DFT (LDA) run on InAl8 (space group I4/mmm, no. 139), (001) surface, film thickness 6.0 Å (remark: doubtful: it includes the strain energy of another functional's geometry) finished: surface formation energy = 1.00 J/m²
DFT (r2SCAN) run on MgCd2Sn2Se5 (space group R3m, no. 160) finished: calculated energy gap = 0.00 eV
DFT (PBEsol) run on In3BiSe (space group P21/m, no. 11), (001) surface, film thickness 9.6 Å finished: work function = 4.05 eV
DFT (PBEsol) run on SrInSn4 (space group Immm, no. 71), v_In^{×}, periodic cell with 24 atoms finished: density of states N(E) averaged over approximately EF ± 0.4 eV = 0.438 states/eV per atom
DFT (r2SCAN) run on RbNaMgO2, (001) film, about 9 Å thick (on the ordered crystal's own axes), with K for the outermost Rb finished: EA = 1.51 eV
HSE03 run on SbAt3 (space group R-3), sheet, 3 layers finished: calculated energy gap = 1.85 eV
HSE03 run on MnAg3Se4 (space group I-42m), Re substituting for Mn, 1 in 4 finished: M_tot per cell = 8.072 μB, largest on-site spin moment = 4.035 μB
r2SCAN+rVV10 run on γ-palladium(II) chloride, 2D form, 2 monolayers finished: EA = 5.65 eV